PbHgSeTe [P63mc]
functional: r2SCAN+D3(BJ)
direction-averaged hole mass mh (harmonic mean): 0.543 m_0

GeZrO4 [P21/m], +2% [010] uniaxial strain
functional: PBEsol
remark: doubtful
direction-averaged hole mass mh (harmonic mean): 2.857 m_0

MoSSe, two-dimensional crystal, +1.5% in-plane uniaxial strain perpendicular to the shortest lattice vector
functional: PBE
direction-averaged hole mass mh (harmonic mean): 3.625 m_0
strain energy: 2.292 meV/atom
2D uniaxial stress σ (positive in tension): 1.635 N/m

AgLi7O4 [P2/m]
functional: PBEsol
direction-averaged hole mass mh (harmonic mean): 2.381 m_0

BiSeI [Pnma], +1.6% uniaxial strain along [010]
functional: PBE+D3(BJ)
remark: doubtful
direction-averaged hole mass mh (harmonic mean): 0.714 m_0

GeSi2C3 [P63mc], ε_biax = -2.4% in the (11-20) plane
functional: GLLB-SC
direction-averaged hole mass mh (harmonic mean): 0.508 m_0

AlB5N6 [P-62m]
functional: PBE+D3(BJ)
direction-averaged hole mass mh (harmonic mean): 0.922 m_0

M'-YTaO4 [P2/c]
functional: GLLB-SC
direction-averaged hole mass mh (harmonic mean): 2.106 m_0